Task: estimate the transition-state theory on HSE06-D3(BJ)//r2SCAN+rVV10 with a CCSD(T) cluster correction result for the reaction N-H* + SiHCl3 → N-SiCl3* + H2 (first ligand exchange) on β-Si3N4(0001) with 6.0 NH2 and 6.0 NH per nm² (1.50 nm² cell) (remark: r2SCAN+rVV10 missed its lab check on barriers).
Answer: log10 of the reaction rate per free site (s⁻¹) from the gas phase at 1 Torr and 100 °C -10.0, log10 of the reaction rate per free site (s⁻¹) from the gas phase at 1 Torr and 200 °C -7.8, log10 of the reaction rate per free site (s⁻¹) from the gas phase at 1 Torr and 300 °C -6.4, log10 of the reaction rate per free site (s⁻¹) from the gas phase at 1 Torr and 400 °C -5.4, log10 of the first-order rate constant in s⁻¹ for barrier crossing from the adsorbed state at 100 °C -6.7 and log10 of the first-order rate constant in s⁻¹ for barrier crossing from the adsorbed state at 200 °C -2.8

Q: What does transition-state theory on rev-vdW-DF2//r2SCAN+rVV10 give for the reaction GeH4(g) → GeH3* + H* (dissociative adsorption; GeH3 goes to the Ge atom and H to the Si atom) at the two atoms of one dimer (bare Si and bare Ge) on clean Si(001) 2×1 (periodic surface cell, 2.36 nm²) (remark: r2SCAN+rVV10 missed its lab check on barriers)?
A: The log10 of the reaction rate per free site in s⁻¹ from the gas at 1 Torr and 400 °C is 2.4, the log10 of the reaction rate per free site in s⁻¹ from the gas at 1 Torr and 600 °C is 2.6, the log10 of the reaction rate per free site in s⁻¹ from the gas at 1 Torr and 800 °C is 2.7, the log10 of the reaction rate per free site in s⁻¹ from the gas at 1 Torr and 1000 °C is 2.9, the log₁₀ of the first-order rate constant for reaction from the adsorbed state, in s⁻¹, at 400 °C is 9.1 and the log₁₀ of the first-order rate constant for reaction from the adsorbed state, in s⁻¹, at 600 °C is 9.9.

Task: estimate the transition-state theory on rev-vdW-DF2//r2SCAN+rVV10 result for the etch step (*Si)GeI3 + HF(g) → *SiH + GeI3F(g) (HF breaking the last Ge-Si back bond) on Si(111):H with one H per top Si (1.15 nm^2 surface supercell) (remark: r2SCAN+rVV10 missed its lab check on barriers).
Answer: log10 of the reaction rate per free site (s⁻¹) from the gas at 1 Torr and 25 °C -28.3, log10 of the reaction rate per free site (s⁻¹) from the gas at 1 Torr and 250 °C -14.9, log10 of the reaction rate per free site (s⁻¹) from the gas at 1 Torr and 600 °C -7.7, log10 of the first-order rate constant in s⁻¹ for reaction of the adsorbed reactant at 25 °C -23.0 and log10 of the first-order rate constant in s⁻¹ for reaction of the adsorbed reactant at 250 °C -8.2

Q: What does transition-state theory on r2SCAN+rVV10 give for the etch step (*O)2SiF2 + FNO(g) → (*O)SiF3 + *ONO (FNO breaking the Si-O back bond) on SiO2 (amorphous, F coverage 4.1 nm⁻²) (central Si with r(Si–F) = 1.56, 1.58 Å and r(Si–O) = 1.60, 1.61 Å before reaction, scissile bond 1.61 Å, A_cell = 1.45 nm²) (remark: this method missed its lab check on barriers; a lower path may exist; one patch of a glass that a learned potential made; one site of one small amorphous model; the surface is metastable, as it has a lower form)?
A: The log10 of the reaction rate per free site in s⁻¹ from the gas phase at 1 Torr and 25 °C is 0.0, the log10 of the reaction rate per free site in s⁻¹ from the gas phase at 1 Torr and 250 °C is 0.4, the log10 of the reaction rate per free site in s⁻¹ from the gas phase at 1 Torr and 600 °C is 0.9, the base-10 logarithm of the first-order rate constant in s⁻¹ for reaction of the adsorbed reactant at 25 °C is 4.8, the base-10 logarithm of the first-order rate constant in s⁻¹ for reaction of the adsorbed reactant at 250 °C is 7.4 and the base-10 logarithm of the first-order rate constant in s⁻¹ for reaction of the adsorbed reactant at 600 °C is 8.8.

Task: estimate the transition-state theory on HSE06-D3(BJ)//r2SCAN+rVV10 result for the ligand transfer F* + SiCl4 → Cl* + SiFCl3, which hands Cl to the added Zr atom (originally bonded to 6 F) on β-ZrF4(100) with one added ZrF4 unit (1.54 nm² cell) (remark: r2SCAN+rVV10 missed its lab check on barriers).
Answer: log10 of the reaction rate per free site (s⁻¹) from the gas at 1 Torr and 150 °C -3.2, log10 of the reaction rate per free site (s⁻¹) from the gas at 1 Torr and 250 °C -2.6, log10 of the reaction rate per free site (s⁻¹) from the gas at 1 Torr and 350 °C -2.1, log10 of the first-order rate constant in s⁻¹ for reaction of the adsorbed reactant at 150 °C 2.5, log10 of the first-order rate constant in s⁻¹ for reaction of the adsorbed reactant at 250 °C 4.1 and log10 of the first-order rate constant in s⁻¹ for reaction of the adsorbed reactant at 350 °C 5.2

Q: What does transition-state theory on HSE06-D3(BJ)//r2SCAN+rVV10 give for the reaction SiH3CH3(g) → SiH2CH3* + H* (dissociative adsorption) at the two atoms of one dimer (bare Ge and bare Ge) on clean germanium (001) 2×1 surface under an equibiaxial in-plane strain of +1.5% (periodic surface cell, 2.64 nm²) (remark: r2SCAN+rVV10 missed its lab check on barriers)?
A: The log10 of the reaction rate per free site in s⁻¹ from the gas at 1 Torr and 300 °C is 1.0, the log10 of the reaction rate per free site in s⁻¹ from the gas at 1 Torr and 400 °C is 1.2, the log10 of the reaction rate per free site in s⁻¹ from the gas at 1 Torr and 500 °C is 1.3, the log₁₀ of the first-order rate constant for reaction from the adsorbed state, in s⁻¹, at 300 °C is 6.4, the log₁₀ of the first-order rate constant for reaction from the adsorbed state, in s⁻¹, at 400 °C is 7.3 and the log₁₀ of the first-order rate constant for reaction from the adsorbed state, in s⁻¹, at 500 °C is 7.9.

Q: What does transition-state theory on HSE06-D3(BJ)//r2SCAN+rVV10 give for the reaction InCH3(g) + NH2* → NH(InH(CH3))* (insertion in a surface bond) at a surface Ga atom on otherwise H-covered GaN(0001) (H on three top atoms in four, a neighbouring Ga bears H, 1.05 nm² cell) (remark: not checked against measurements; the surface rearranged as it relaxed)?
A: The log10 of the reaction rate per free site in s⁻¹ from the gas at 1 Torr and 1100 °C is 1.5, the log₁₀ of the first-order rate constant for reaction from the adsorbed state, in s⁻¹, at 700 °C is -2.2, the log₁₀ of the first-order rate constant for reaction from the adsorbed state, in s⁻¹, at 900 °C is 0.5 and the log₁₀ of the first-order rate constant for reaction from the adsorbed state, in s⁻¹, at 1100 °C is 2.4.

Q: What does transition-state theory on HSE06-D3(BJ)//r2SCAN+rVV10 give for the ligand transfer F* + SnCl4 → Cl* + SnFCl3, which hands Cl to a top Zn atom (originally bonded to 4 F and 1 O) on fluorinated wurtzite ZnO(10-10), with 11.9 F per nm² (1.34 nm² cell) (remark: r2SCAN+rVV10 missed its lab check on barriers; a higher saddle may lie on the way; much of the barrier may be the way back from a partly reacted state; the products lie above the transition state; the surface is metastable, as it has a lower form)?
A: The log10 of the reaction rate per free site (s⁻¹) from the gas at 1 Torr and 150 °C is 3.6, the log10 of the reaction rate per free site (s⁻¹) from the gas at 1 Torr and 250 °C is 3.0, the log10 of the reaction rate per free site (s⁻¹) from the gas at 1 Torr and 350 °C is 2.6, the log10 of the first-order rate constant in s⁻¹ for reaction of the adsorbed reactant at 150 °C is 5.9, the log10 of the first-order rate constant in s⁻¹ for reaction of the adsorbed reactant at 250 °C is 7.1 and the log10 of the first-order rate constant in s⁻¹ for reaction of the adsorbed reactant at 350 °C is 8.0.